Simulation summary

According to RPBE ΔSCF on r2SCAN+rVV10 geometries, a surface Ta atom (bonded to 10 Ta, and to O and Ru of the adsorbate; 0.1 Å above the adsorbate-free surface's top heavy atom) beside reacted RuO4 (split into ORu (on Ta) and 3 × O (on Ta)) on clean Ta(110) (adsorbed at a surface density of 0.81 × 10¹⁴ per cm²) (remark: its lab check passed, but had no case like this; other products may be lower) has a Ta 4f7/2 binding energy (referenced to the Fermi level, calibrated to one measured line) of 22.38 eV and a Ta 4f7/2 CLS relative to the substrate component of 0.82 eV.